Calculated properties

Calculations on Ce2Co2Si3Ge3 in C2 with DFT (PBEsol) yield a bulk modulus of 124 GPa.
Calculations on WGe3O8 in Immm with DFT (PBEsol) yield a bulk modulus of 198 GPa.
Calculations on RbBiTe2 in R-3m with PET-OMat-S (machine-learned potential) yield a bulk modulus of 24 GPa.
Calculations on MnFe2Pt in R-3m with MACE-MPA-0 (machine-learned potential) (remark: not the ground state) yield a bulk modulus of 143 GPa.
With PET-OMat-S (machine-learned potential), we obtain for La2Ir2Zn in Immm a bulk modulus of 101 GPa.
Calculations on Hf4GaPC2 in No. 187 with PET-MAD-S 1.6 (machine-learned potential) yield a bulk modulus of 156 GPa.
Calculations on Pt3Ni2In in No. 123 with HSE06 hybrid DFT (remark: doubtful) yield a bulk modulus of 184 GPa.
Calculations on Ir2CuGa in No. 225 with HSE06 hybrid DFT yield a bulk modulus of 252 GPa.
With PET-OMat-S (machine-learned potential), we obtain for CdMgZnTe3 in No. 9 a bulk modulus of 36 GPa.
Calculations on B8P5Sb3 in No. 6 with PET-OMAD-S (machine-learned potential) yield a bulk modulus of 137 GPa.
Calculations on NaSnP in No. 160 with DFT (PBEsol) yield a bulk modulus of 32 GPa.
With PET-OMat-S (machine-learned potential), we obtain for ScTi3 in No. 63 a bulk modulus of 85 GPa.
With DFT (PBEsol), we obtain for WRuCoPt in No. 47 a bulk modulus of 314 GPa.
With HSE06+D3(BJ), we obtain for ordered In0.25Al0.75Te in No. 186 a bulk modulus of 31 GPa.
With BEEF-vdW, we obtain for MoNi3Al2 in No. 123 a bulk modulus of 178 GPa.
With rVV10, we obtain for PbSiTe3 in No. 162 a bulk modulus of 28 GPa.
With PET-OMat-S (machine-learned potential), we obtain for ScPd2Cu in No. 139 a bulk modulus of 133 GPa.
Calculations on Mn2FeCo3Si6 in No. 12 with DFT (PBEsol) yield a bulk modulus of 246 GPa.
Calculations on Ba4Mg3ZnAl2 in No. 8 with DFT (PBEsol) yield a bulk modulus of 23 GPa.
Calculations on ScNiSn in No. 216 with PET-OMAD-S (machine-learned potential) yield a bulk modulus of 98 GPa.
Calculations on Ga5N2PAs2 in No. 8 with PET-OMat-S (machine-learned potential) yield a bulk modulus of 88 GPa.
Calculations on CdSc2Ag in P4/mmm with HSE06 hybrid DFT yield a bulk modulus of 77 GPa.
Calculations on BaPtTe6 in P-1 with SevenNet-l3i5 (machine-learned potential) yield a bulk modulus of 9 GPa.
With DFT (PBEsol), we obtain for K2CdBr2Cl2 in No. 12 a bulk modulus of 19 GPa.